First-principles data

At the harmonic transition-state theory on rev-vdW-DF2 level, the reaction SiH2F* → SiHF* + H* on Ir(111) (remark: this method missed its lab check on barriers; the saddle is mainly another motion than the bond's breaking) shows a base-10 logarithm of the forward reaction rate constant in s⁻¹ at 200 °C of 12.1, a base-10 logarithm of the forward reaction rate constant in s⁻¹ at 300 °C of 12.1, a base-10 logarithm of the forward reaction rate constant in s⁻¹ at 400 °C of 12.1 and a log₁₀(k_−1/s⁻¹), reverse step, per site with θ = 1 for each reacting adsorbate, T = 300 °C of 2.6.
At the harmonic transition-state theory on RPBE//rev-vdW-DF2 level, the elementary step MoH2* + * → MoH* + H* on Mo3Si(110) with Si termination shows a base-10 logarithm of the forward reaction rate constant in s⁻¹ at 200 °C of 10.1, a base-10 logarithm of the forward reaction rate constant in s⁻¹ at 300 °C of 10.6 and a base-10 logarithm of the forward reaction rate constant in s⁻¹ at 400 °C of 11.0.
According to harmonic transition-state theory on RPBE//rev-vdW-DF2, the reaction CH3CH* → CH3* + CH* on Si-terminated hexagonal MoSi2(10-11) has a base-10 logarithm of the forward reaction rate constant in s⁻¹ at 200 °C of -7.7, a base-10 logarithm of the forward reaction rate constant in s⁻¹ at 300 °C of -4.0, a base-10 logarithm of the forward reaction rate constant in s⁻¹ at 400 °C of -1.5 and a log₁₀(k_−1/s⁻¹), reverse step, per site with θ = 1 for each reacting adsorbate, T = 300 °C of -4.0.
According to harmonic transition-state theory on RPBE//rev-vdW-DF2, the reaction CCHCHCHCCC* → CCCHCHCCC* + H* on Mo(110) (remark: the barrier may be far too high, as the path may not begin at the reactant's lowest pose) has a base-10 logarithm of the forward reaction rate constant in s⁻¹ at 200 °C of 7.4, a base-10 logarithm of the forward reaction rate constant in s⁻¹ at 300 °C of 8.4, a base-10 logarithm of the forward reaction rate constant in s⁻¹ at 400 °C of 9.1 and a log₁₀(k_−1/s⁻¹), reverse step, per site with θ = 1 for each reacting adsorbate, T = 300 °C of 3.7.
According to harmonic transition-state theory on rev-vdW-DF2, the reaction Rh(EtCp)* + O* → Rh* + cyclo[C(CH2CH3)(O)CHCHCHCH]* on Rh(111) (remark: this method missed its lab check on barriers; the saddle is only one stage's, and another may be higher; a much lower path may exist; DFT didn't follow the whole path) has a base-10 logarithm of the per-site forward rate constant in s⁻¹ at 200 °C and unit coverages of -6.8, a base-10 logarithm of the per-site forward rate constant in s⁻¹ at 300 °C and unit coverages of -3.5, a base-10 logarithm of the per-site forward rate constant in s⁻¹ at 400 °C and unit coverages of -1.2 and a log₁₀(k_−1/s⁻¹), reverse step, per site with θ = 1 for each reacting adsorbate, T = 300 °C of 7.8.
At the harmonic transition-state theory on r²SCAN+rVV10//rev-vdW-DF2 level, the Langmuir–Hinshelwood step cyclo[C(CH2CH2)CH(O)CHCHCHCH](a) + O(a) → cyclo[C(CHCH2)CH(O)CHCHCHCH](a) + OH(a) over Ru(10-15) (remark: the same calculation in rev-vdW-DF2 missed its lab check on barriers; a lower path, on which other bonds change too, may exist) shows a base-10 logarithm of the per-site forward rate constant in s⁻¹ at 200 °C and unit coverages of -4.4, a base-10 logarithm of the per-site forward rate constant in s⁻¹ at 300 °C and unit coverages of -1.3, a base-10 logarithm of the per-site forward rate constant in s⁻¹ at 400 °C and unit coverages of 0.9 and a log₁₀(k_−1/s⁻¹), reverse step, per site with θ = 1 for each reacting adsorbate, T = 300 °C of -4.0.
At the harmonic transition-state theory on optB88-vdW//rev-vdW-DF2 level, the reaction AlCl* → Al* + Cl* on Al/Co-terminated CoAl(110) (remark: the same calculation in rev-vdW-DF2 missed its lab check on barriers) shows a base-10 logarithm of the forward reaction rate constant in s⁻¹ at 200 °C of 1.8, a base-10 logarithm of the forward reaction rate constant in s⁻¹ at 300 °C of 3.7, a base-10 logarithm of the forward reaction rate constant in s⁻¹ at 400 °C of 5.0, a log₁₀(k_−1/s⁻¹), reverse step, per site with θ = 1 for each reacting adsorbate, T = 300 °C of 9.4 and a log10 γ at 300 °C, γ = reaction probability per gas-surface collision of 0.0.
At the harmonic transition-state theory on rev-vdW-DF2 level, SiCl3N(CH3)2(ads) → SiCl2N(CH3)2(ads) + Cl(ads) on Ni-terminated δ-Ni2Si(100) (axes b < a < c) (remark: this method missed its lab check on barriers) shows a base-10 logarithm of the forward reaction rate constant in s⁻¹ at 200 °C of 8.9, a base-10 logarithm of the forward reaction rate constant in s⁻¹ at 300 °C of 9.5, a base-10 logarithm of the forward reaction rate constant in s⁻¹ at 400 °C of 9.9, a log₁₀(k_−1/s⁻¹), reverse step, per site with θ = 1 for each reacting adsorbate, T = 300 °C of 0.2 and a log10 γ at 300 °C, γ = reaction probability per gas-surface collision of 0.0.
At the harmonic transition-state theory on rev-vdW-DF2 level, CH2CC* dissociation to CHCC* + H* on the RhAl(110) surface exposing both Al and Rh (remark: this method missed its lab check on barriers) shows a base-10 logarithm of the forward reaction rate constant in s⁻¹ at 200 °C of 2.5, a base-10 logarithm of the forward reaction rate constant in s⁻¹ at 300 °C of 4.3, a base-10 logarithm of the forward reaction rate constant in s⁻¹ at 400 °C of 5.6 and a log₁₀(k_−1/s⁻¹), reverse step, per site with θ = 1 for each reacting adsorbate, T = 300 °C of 6.5.
At the harmonic transition-state theory on optB88-vdW//rev-vdW-DF2 level, the reaction Ti(N(CH3)2)2N* → Ti(N(CH3)2)2* + N* on N/Ti-terminated TiN(100) (remark: the same calculation in rev-vdW-DF2 missed its lab check on barriers; the program warned about an electronic state) shows a base-10 logarithm of the forward reaction rate constant in s⁻¹ at 200 °C of -20.6, a base-10 logarithm of the forward reaction rate constant in s⁻¹ at 300 °C of -14.7, a base-10 logarithm of the forward reaction rate constant in s⁻¹ at 400 °C of -10.5 and a log₁₀(k_−1/s⁻¹), reverse step, per site with θ = 1 for each reacting adsorbate, T = 300 °C of 10.7.
At the harmonic transition-state theory on RPBE//rev-vdW-DF2 level, the elementary step CH3CH2CHC* + * → CH3CHCHC* + H* on RuAl(100) with Al termination shows a base-10 logarithm of the forward reaction rate constant in s⁻¹ at 200 °C of 3.5, a base-10 logarithm of the forward reaction rate constant in s⁻¹ at 300 °C of 5.1, a base-10 logarithm of the forward reaction rate constant in s⁻¹ at 400 °C of 6.2 and a log₁₀(k_−1/s⁻¹), reverse step, per site with θ = 1 for each reacting adsorbate, T = 300 °C of 4.8.
At the harmonic transition-state theory on optB88-vdW//rev-vdW-DF2 level, the dissociation of adsorbed TaNI2 into adsorbed TaI2 and adsorbed N on the N-terminated (10-11) surface of ε-TaN (remark: the same calculation in rev-vdW-DF2 missed its lab check on barriers) shows a base-10 logarithm of the forward reaction rate constant in s⁻¹ at 200 °C of -3.0, a base-10 logarithm of the forward reaction rate constant in s⁻¹ at 300 °C of -0.2, a base-10 logarithm of the forward reaction rate constant in s⁻¹ at 400 °C of 1.7 and a log₁₀(k_−1/s⁻¹), reverse step, per site with θ = 1 for each reacting adsorbate, T = 300 °C of 8.9.